Simulation summary

compound  case  method  remark  Bader charge of Hf with the core hole (hole charge included) [e]
fluorinated m-HfO2(-111) at a coverage of 18.3 F atoms nm⁻²  surface Hf atom (bonded to 4 O and 4 F; 2.4 Å below the adsorbate-free surface's top heavy atom) beside reacted AlHMe2 (split into CH3Al (on F) and CH4 (with no bond to the surface)), at a coverage of 0.76/nm²  r2SCAN on r2SCAN+rVV10 geometries  the surface is metastable, as it has a lower form; other products may be lower; less sure, as electrons probably drifted into a level that the hole pulls down  2.22